Simulation summary

Q: What does r2SCAN give for B$_2$AsN (P$\bar{4}$m2, No. 115)?
A: The volumetric mass density is 4.795 g/cm^3, the mean nearest-neighbour distance is 1.783 Å, the cell parameter a is 2.991 Å, the c-axis lattice parameter is 4.279 Å and the average N-site bond length (4 nearest neighbors) is 1.719 Å.